Simulation summary

1. rhombohedral In3AlAs4 in R3m, #160, uniaxial strain ε = +1.6% along [11-20]: DFT (PBEsol) (remark: without LO-TO splitting) maximum zone-center phonon frequency (no LO-TO splitting) 348 cm-1